First-principles data

Compound; Symmetry; Case; measured; Method; Remark; Result
(0001) 4H hexagonal Ag surface; -; 16.7 Å film; Ag (Fm-3m): mean surface energy = 1.14 J/m² (crystal-vapor); RPBE; -; γ_surf 0.5 J/m^2
K4ZnAsP; R3m; -; -; GGA-PBE; -; bulk elastic modulus 16 GPa
SnGeSb2Te5; Cm; -; -; MS2; doubtful: it includes the strain energy of another functional's geometry; enthalpy of formation -0.1 eV atom⁻¹
Ti2Sn2S7Se; P3m1, trigonal; -; -; PBE+D3(BJ); -; "lattice constant a 3.541 angstrom; c lattice constant 23.17 angstrom"
CuAl2SiN4; P-6m2, hexagonal; -; -; GGA-PBEsol; -; lowest zone-center optical phonon frequency (negative if imaginary) 121.2 cm⁻¹
tetragonal ZrO2; -; tantalum-for-zirconium substitution (Ta_Zr), 1 in 8; -; PET-OMat-S (machine-learned potential); -; substitution energy 2.7 eV
alpha-Sn; Fd-3m; (111) surface, 7.5 Å film, hydrogen-capped; -; GGA-PBEsol; -; surface formation energy with respect to the bulk and H2 molecules 0.380 J/m^2
barium iridium oxide Ba2IrO4; I4/mmm, tetragonal; (001)-oriented surface, 19.6 Å film; -; r²SCAN; doubtful: it includes the strain energy of another functional's geometry; γ_surf 0.4 J/m^2
face-centered cubic Ru; -; neutral nitrogen interstitial defect (N_i), 27-atom cell; -; GGA-PBEsol; -; density of electronic states g(E) within roughly 0.4 eV on either side of the Fermi level 0.948 states/eV per atom
LiNbO2; P63/mmc; -; -; LDA; -; calculated electronic band gap 1.6 eV
SnGeSeTe; Pmc21; sheet, 3 layers; -; rev-vdW-DF2; doubtful; E_vac − E_VBM 4.4 eV
Bi3SbTe6; Cm; sheet, 1 layer; -; HSE; -; electron affinity χ 4.2 eV
cesium rhenium chloride Cs2ReCl6; Fm-3m, cubic; tungsten-for-rhenium substitution (W_Re), 1 in 4; -; GGA-PBEsol; -; "net magnetic moment of the simulation cell (spin only) 11 Bohr magnetons; largest single-site spin moment (m_max) 2.121 Bohr magnetons"
WSeTe; Imm2, orthorhombic; atomically thin sheet, 1 layer; -; LDA; -; electron affinity χ 3.9 eV
BiSbTe3; R3m, rhombohedral; atomically thin sheet, 2 layers; -; HSE; -; calculated lowest direct bandgap 0.732 eV
(11-20) In2AsSb surface; P3m1, trigonal; 4.4 Å film; -; LDA; -; electron affinity χ 3.7 eV